* a-InGaZnO₄ with OH coverage of 6.9 nm⁻², O atom (bonded to 2 O) of intact adsorbed O3, adsorbed at an areal density of 0.86/nm²: HSE06 ΔSCF on r2SCAN+rVV10 geometries (remark: not checked against measurements; one small patch, and a learned potential made the glass; the surface is metastable, as it has a lower form; a bond of the surface opens; less sure, as electrons probably drifted into a level that the hole pulls down) core-level O 1s binding-energy shift (relative to O bonded to 2 O in gaseous O3) -7.72 eV